One impact of a neutral 15 eV He atom on bare W(100) slab (incident along the normal, on a line that passes 1.36 Å from W at the top and 1.23 Å from W 1.5 Å below the top, slab at 0 K, depths below the host's highest atom, negative above it) was studied in r2SCAN molecular dynamics (remark: one trajectory, not a mean), where its slab kinetic energy at 90 fs equals 0.37 eV.

The etch step (*O)SiF3 + HCl(g) → *OH + SiClF3(g) (HCl breaking the last Si-O back bond; once the site has reacted with 1 HF) on OH-covered SiO2 (0001) surface (α-quartz model) with 9.7 silanediol-type hydroxyls per nm², counted as OH (1.44 nm² cell) was studied in rev-vdW-DF2//r2SCAN+rVV10 (remark: r2SCAN+rVV10 missed its lab check on barriers), where its activation energy Ea, referenced to the adsorbed state equals 1.60 eV, its transition-state energy relative to the separated reactants equals 1.34 eV, its activation energy of the reverse reaction, measured from the adsorbed products equals 1.55 eV and its highest overall barrier between any state and a later state, with the desorption step counted equals 1.60 eV.

Within HSE06 ΔSCF on r2SCAN geometries, a Ga atom (with a share of the trapped electrons; neighbours O at 1.87, 2.00, 2.02 and 2.16 Å; nearest metal Ga at 2.40 Å; 3.44 Å from the defect) at interstitial H (charge -1; as a hydroxyl; nearest metals Ga at 2.5 Å, Ga at 2.5 Å, Ga at 2.6 Å, Ga at 2.7 Å and Ga at 2.7 Å) in amorphous Ga2O3 (remark: not checked against measurements; a learned potential made the glass; metals trap two of the electrons, and in HSE06 such forms are almost never as stable as charge +1; includes a lasting rearrangement of the glass; without the cell's charged background, about 0.2 eV higher per unit of positive charge) is found to have an EB(Ga 2p) − ⟨EB(Ga 2p, defect-free film)⟩ of -0.54 eV.

Within rev-vdW-DF2, Rh(211) with adsorbed CH3CH2CH2C is found to have a closest C(ads)–Rh(surf) contact of 2.10 angstrom and a longest carbon-carbon bond length in the adsorbate of 1.53 angstrom.